Simulation summary

At the r2SCAN level, SnTiN2 [R-3m] (at 15 GPa) (remark: doubtful) shows a density of states within about 0.2 eV of the Fermi level of 0.158 states/eV per atom.

At the r2SCAN level, Ta3NbRu4 [Pmmm] shows a lattice constant a of 3.053 Å, a lattice constant b of 6.106 Å, a lattice constant c of 6.809 Å, a density of 13.61 g/cm³, a mean distance to the nearest neighbour of 2.712 Å and a shortest distance from Nb to its first shell of neighbours of 2.828 Å.

According to PBEsol, Ge₃Si [R3m, no. 160] ((11-20) plane strained biaxially by +2.4%) has an energy relative to the unstrained cell of 13.00 meV/atom and a mean in-plane stress, positive in tension of 3.735 GPa.

At the WC level, RuWN₂ [P4/mmm, no. 123] (in the ZrWN₂ lattice) shows a density of states within about 0.2 eV of the Fermi level of 0.875 states/eV per atom and a mean Fermi velocity of 3.344 10⁵ m/s.

At the SevenNet-0 (machine-learned potential) level, Sr₂HfTiO₆ [Pmm2, no. 25] ((001) plane strained biaxially by +1.2%) shows a volume of 13.6 Å³/atom.

At the r2SCAN level, TiWVN₃ [Imm2, no. 44] shows a formation energy of -1.03 eV/atom.

According to HSE06, MoW₂Se₉ [Cmmm, no. 65] has a calculated band gap of 0.00 eV.

At the PBEsol level, Ta₂O₅ [Pmmn, no. 59] ((010) plane strained biaxially by -0.5%) shows an electron effective mass of 0.42 m_e.